Computed values

We ran r2SCAN+U+rVV10 on CsCrBr3 (space group C2/c, No. 15) and found that its valence-band separation Ev1 − Ev2 within the VBM spin channel is 1.03 eV.